Task: estimate the r2SCAN+rVV10 result for the reaction O-H* + HfCp(NMe2)3 → O-Hf(C5H5)(NMe2)2* + HNMe2 (HfCp(NMe2)3 = (cyclopentadienyl)tris(dimethylamido)hafnium) at a full inhibitor layer of benzenethiol (bound by PhSH + OH* → C6H5S* + H2O; 4.2 per nm²) on a-HfO2 with an OH site density of 6.7 sites/nm² (1.19 nm² periodic slab model) (remark: not checked against measurements; a higher saddle may lie on the way; a surface atom is drawn up, over an unknown barrier; an unconfirmed saddle; one patch of a glass that a learned potential made).
Answer: ΔE‡ relative to the separated reactants 2.44 eV, activation barrier from the adsorbed state 3.26 eV and ΔE‡ shift of the TS level by the inhibitor (inhibited − uninhibited, best site on each) 4.17 eV